B₄AsP₃ (space group Cm)
functional: PET-OMAD-S (machine-learned potential)
aggregate compressional wave velocity V_P: 9.407 km/s
transverse sound velocity v_t of the polycrystalline aggregate: 5.898 km/s
Debye temperature derived from elastic moduli: 843.1 K

MgTi₂Pt₃ (space group P4/mmm)
functional: SOGGA
electronic density of states near the Fermi level (within about 0.2 eV): 0.782 states/eV per atom

MgCd2HgS4 (space group I-42m)
functional: PET-OMat-S (machine-learned potential)
incompressibility: 53 GPa

Mg₂Pb₂SSe₃ (space group P3m1), fixed Mg₂Hg₂SSe₃ cell
functional: DFT (LDA)
theoretical lowest direct bandgap: 1.094 eV